Calculated properties

| crystal | space group | method | formation energy per atom [eV atom⁻¹] |
|---|---|---|---|
| CuPt2Ba | R3m, No. 160 | r2SCAN meta-GGA | -0.56 |
| AuIrBaSb2 | P4/nmm, No. 129 | r²SCAN+rVV10 | -0.70 |
| FePa2S6 | P21/c | r2SCAN meta-GGA | -1.51 |
| Sr5Au2Ga | I4/mcm | r2SCAN meta-GGA | -0.56 |
| Bi2CuZr6 | P-62m, No. 189 | r2SCAN meta-GGA | -0.37 |
| AlMg4Y5 | P4/mmm, No. 123 | r2SCAN meta-GGA | -0.19 |
| HgNa2K2Sb2 | R-3m, No. 166 | r²SCAN+rVV10 | -0.46 |
| SnPbKCl5 | C2/c, No. 15 | r²SCAN+rVV10 | -1.51 |
| C6H10N18O4 | P21/c | r²SCAN+rVV10 | 0.07 |
| RuRbCs2O4 | C2, No. 5 | r2SCAN meta-GGA | -1.41 |
| In12PtSc4 | Im-3m, No. 229 | r2SCAN meta-GGA | -0.37 |
| AlAu2Ag5 | Pbam, No. 55 | r2SCAN meta-GGA | -0.10 |
| Ca2Au4Zn3Ge | P-4m2 | r2SCAN meta-GGA | -0.51 |
| Ga4Zn3ScLa2 | P-4m2, No. 115 | r2SCAN meta-GGA | -0.58 |
| Zr3Rh4Al8 | Fm-3m | r2SCAN meta-GGA | -0.91 |
| Mg2IrZn | Cmcm | r2SCAN meta-GGA | -0.41 |